Computed values

Formula	Case	Method	Remark	Si 2p3/2 binding energy (referenced to the vacuum level of the adsorbate-free surface, calibrated to one measured line) [eV]	Si 2p3/2 binding energy shift relative to the substrate peak [eV]
Si(100)-(2×1), with one F on each dimer atom	surface Si atom (bonded to 3 Si, and to N of the adsorbate; 1.4 Å below the adsorbate-free surface's top heavy atom; one of 2 alike) beside reacted Zr(NMe2)4 (split into C4H12F2N2Zr (with F2 from the slab, with no bond to the surface) and 2 × C2H6N (on Si)), coverage 0.85 per nm²	PBEsol ΔSCF on r2SCAN+rVV10 geometries	its lab check passed, but had no case like this; other products may be lower	106.12	0.49